At the DFT-r2SCAN level, Sc replacing Hf in hafnium rhodium boride HfRh<sub>3</sub>B (Pm-3m, no. 221) (site fraction 1/7) shows a lattice parameter along the a axis of 4.096 Å, an avg. dopant–NN distance (12 neighbors) of 2.930 Å and an atomic volume change ΔΩ/Ω<sub>0</sub> of -0.039 %.
According to DFT-r2SCAN, the Fe-Pt-Ni compound FePtNi<sub>2</sub> (I4/mmm, no. 139) has a lattice parameter along the a axis of 3.667 Å and a lattice constant c of 7.282 Å.